First-principles data

We ran DFT-PBEsol on monoclinic HfTi5N6 (P2/m, monoclinic) and found that its near-Fermi-level density of states (DOS, window half-width ≈ 0.4 eV) is 0.392 states/eV per atom.

When Nb at the W position in orthorhombic IrWO5 (Amm2, orthorhombic) (1 in 4) is calculated with revPBE, the near-Fermi-level density of states (DOS, window half-width ≈ 0.4 eV) is 0.263 states/eV per atom.

We ran DFT-PBE on a neutral O vacancy defect in rhombohedral BiRuO3 (R3c, rhombohedral) (30-atom cell) and found that its near-Fermi-level density of states (DOS, window half-width ≈ 0.4 eV) is 0.565 states/eV per atom.

We ran MS2 on Zn at the Mn position in tetragonal Mn2Al5 (P4/mbm, tetragonal) (25% Zn) and found that its near-Fermi-level density of states (DOS, window half-width ≈ 0.4 eV) is 0.397 states/eV per atom, its spin polarisation in the vicinity of the Fermi level is -16.19 %, its net spin magnetisation per cell is 5.825 Bohr magnetons and its largest local magnetic moment (spin contribution) is 2.380 Bohr magnetons.